At the r2SCAN+rVV10 level, the band of the symmetric Ge-H stretch of GeH3 bonded to Ge (2 modes per cell) at the reacting site after the step Ge2H6(g) → GeH3* + GeH3* (at the two atoms of one dimer (bare Ge and bare Ge)) on Si(001)-2×1 with all other surface sites capped by H (computational cell 2.4 nm² in area) (remark: the product may have lower forms) shows a harmonic wavenumber (intensity-weighted mean) of 2120 cm-1, an anharmonic wavenumber (Morse estimate) of 2043 cm-1 and a harmonic wavenumber with D in place of H of 1503 cm-1.